Simulation summary

Sn3GeS4 (Pm) by r²SCAN+rVV10 and r²SCAN → main Raman peak position 221 1/cm, percent area of the most intense Raman band 18, scattering efficiency of the strongest Raman line 11000 ×10⁻⁹ per cm per sr, summed Raman efficiency ΣS_i (all peaks) 62000 ×10⁻⁹ per cm per sr, mean ε_∞ 12.21
NbFeSb (F-43m), at 300 K by r2SCAN → wavenumber below which modes carry 50% of the heat in a polycrystal with 100 nm grains 126 1/cm, wavenumber below which modes carry 90% of the heat in a polycrystal with 100 nm grains 213 1/cm
YNiSb (F-43m) by r2SCAN → square of the largest thickness-shear coupling factor k 1.6 %, maximum e_31,f of a clamped film 0.48 C m⁻², maximum harvesting FOM (e_31,f)²/(ε_0ε_r) 1.3 GPa
D03 Mg3La by r2SCAN → dν/dP of the highest-wavenumber mode 7.2 cm-1/GPa, Grüneisen constant of the highest-frequency vibration 1.20, γ_min for phonon modes with ω ≥ 50 cm-1 1.2, K 38 GPa
Be2Ge2As3P (C2) by r2SCAN → electronic dielectric constant 10.7, phonon contribution to the static permittivity 1.10, n 3.28, birefringence 0.062, R (below E_g) 0.284, electronic dipole polarizability 28.0 Å³ per formula unit
Be2MgS3 (Cc) by r2SCAN → vib. free energy (50 K) 63 meV/atom, vib. free energy (100 K) 62 meV/atom, vib. free energy (200 K) 54 meV/atom, vib. free energy (298 K) 39 meV/atom, vib. free energy (600 K) -45 meV/atom, vib. free energy (1000 K) -213 meV/atom
YNbO4 (yttrium orthoniobate) (P2/c) by r2SCAN → ε_s 16.6
HfCl4 (hafnium(IV) chloride) (P2/c) by HSE06 → electronic dielectric constant 3.08, n 1.75, birefringence 0.098, R (below E_g) 0.075, electronic dipole polarizability 13.1 Å³ per formula unit
GaGdGe2O7 (P21/c) by r2SCAN → one-dimensional r.m.s. amplitude of vibration of gadolinium atoms at 298 K 0.068 Å, one-dimensional r.m.s. amplitude of vibration of gallium atoms at 298 K 0.067 Å, one-dimensional r.m.s. amplitude of vibration of germanium atoms at 298 K 0.064 Å, one-dimensional r.m.s. amplitude of vibration of oxygen atoms at 298 K 0.088 Å
Al5P3Se3 (Pmm2), electron carriers by HSE06+SOC → thermopower S with 1e+18 carriers/cm³ at 900 K -589 μV/K, thermopower S with 1e+19 carriers/cm³ at 900 K -393 μV/K, thermopower S with 1e+20 carriers/cm³ at 900 K -213 μV/K, thermopower S with 1e+21 carriers/cm³ at 900 K -79 μV/K
KZnCrF6 (P-31c), at 300 K by r²SCAN+U → a-axis lattice thermal conductivity of a single 100 nm grain 2.4 W/mK, phonon thermal conductivity in the b direction inside one 100 nm grain 2.4 W/mK, lattice thermal conductivity along the c axis within a single 100 nm grain 0.84 W/mK
SnBi2Te4 (R-3m) by r²SCAN+rVV10 → Bi–Te nearest-neighbor distance 3.06 Å, Sn–Te nearest-neighbor distance 3.15 Å
Zr3O3N2 (Cm) by r2SCAN → highest longitudinal piezoelectric constant e 0.30 C m⁻², effective d_33 along the optimum direction 2.2 pC/N, largest shear piezoelectric modulus d 4.3 pC/N, absolute value of the hydrostatic piezoelectric charge coefficient 1.3 pC/N, largest longitudinal piezoelectric voltage constant 14.0 mV m/N, (k_t²)_max 0.2 %
SnBaSiS4 (P21/m) by r²SCAN+rVV10 (remark: has imaginary modes; without LO-TO splitting) → top zone-centre optical mode 546 1/cm
Sn2Sr5P6 (Pbam) by r²SCAN+SOC (remark: The undoped crystal's own electrons and holes change the coefficient by 10 μV/K or more up to 10¹⁸ per cm³ at 600 K and up to 10¹⁹ at 900 K, and the second set's often at heavier doping and lower temperature too. Those values, of which some even have their sign reversed, hang on the gap, and on giving electrons and holes the same relaxation time. r2SCAN usually makes a gap too narrow. HSE06 gives these bands a gap of 1.02 eV) → undoped conductivity σ divided by scattering time τ at 600 K 0.0097 ×10¹⁸ per Ω m s, undoped conductivity σ divided by scattering time τ at 900 K 0.15 ×10¹⁸ per Ω m s
Zn2CdTe3 (Cc), electron carriers by HSE06+SOC → max. power factor/τ (Seebeck magnitude ≥ 100 μV/K, T = 600 K) 3.6 ×10¹⁰ W/(m K² s), max. power factor/τ (Seebeck magnitude ≥ 100 μV/K, T = 900 K) 8.0 ×10¹⁰ W/(m K² s)
LuRbS2 (R-3m), electron carriers by HSE06+SOC → maximum power factor per unit relaxation time (PF/τ) at 300 K 12 ×10¹⁰ W/(m K² s), maximum power factor per unit relaxation time (PF/τ) at 600 K 33 ×10¹⁰ W/(m K² s), maximum power factor per unit relaxation time (PF/τ) at 900 K 59 ×10¹⁰ W/(m K² s)
AlB2-type tantalum diboride (P6/mmm), at 600 K by r2SCAN (remark: metallic, and in good metals electrons carry most of the heat; by r2SCAN, their part is 62 W/(m K) at 300 K; the lattice part leaves out scattering by electrons, so may be too high) → κ_ph 19 W/mK, isotopically pure lattice thermal conductivity 20 W/mK, κ_ph with boundary scattering for 100 nm grains 14 W/mK, lattice contribution to the thermal diffusivity 4.6 mm²/s, isochoric heat capacity Cv 4.02 MJ/(m³ K), heat-capacity-weighted anharmonic linewidth-to-frequency ratio in percent 1.3
ZrPN3 (C2/c), p-type carriers by r²SCAN+SOC → maximum power factor per unit relaxation time (PF/τ) at 300 K 6.7 ×10¹⁰ W/(m K² s), maximum power factor per unit relaxation time (PF/τ) at 600 K 17 ×10¹⁰ W/(m K² s), maximum power factor per unit relaxation time (PF/τ) at 900 K 27 ×10¹⁰ W/(m K² s)
LaAgMo2O8 (silver lanthanum double molybdate) (I-4), electron carriers by r²SCAN+SOC → thermopower S with 1e+18 carriers/cm³ at 300 K -634 μV/K, thermopower S with 1e+19 carriers/cm³ at 300 K -436 μV/K, thermopower S with 1e+20 carriers/cm³ at 300 K -239 μV/K, thermopower S with 1e+21 carriers/cm³ at 300 K -64 μV/K
BiAs3S6 (P21/m), p-type carriers by HSE06+SOC → thermopower S with 1e+18 carriers/cm³ at 300 K 577 μV/K, thermopower S with 1e+19 carriers/cm³ at 300 K 380 μV/K, thermopower S with 1e+20 carriers/cm³ at 300 K 189 μV/K, thermopower S with 1e+21 carriers/cm³ at 300 K 28 μV/K
NbNaSe2 (P63/mmc), at 600 K by r2SCAN → frequency ω at which the normalized cumulative κ_L reaches 50% 88 1/cm, frequency ω at which the normalized cumulative κ_L reaches 90% 161 1/cm
Mo2Ag6O7ClF3 (P3m1), p-type carriers by r²SCAN+SOC → thermopower S with 1e+18 carriers/cm³ at 900 K 766 μV/K, thermopower S with 1e+19 carriers/cm³ at 900 K 567 μV/K, thermopower S with 1e+20 carriers/cm³ at 900 K 369 μV/K, thermopower S with 1e+21 carriers/cm³ at 900 K 173 μV/K
Ag2GeSe2S (Cmc21), electron carriers by r²SCAN+SOC (remark: The undoped crystal's own electrons and holes change the coefficient by 10 μV/K or more up to 10¹⁸ per cm³ at 900 K, and the second set's often at heavier doping and lower temperature too. Those values hang on the gap, and on giving electrons and holes the same relaxation time. r2SCAN usually makes a gap too narrow. HSE06 gives these bands a gap of 1.05 eV) → thermopower S with 1e+18 carriers/cm³ at 900 K -238 μV/K, thermopower S with 1e+19 carriers/cm³ at 900 K -203 μV/K, thermopower S with 1e+20 carriers/cm³ at 900 K -87 μV/K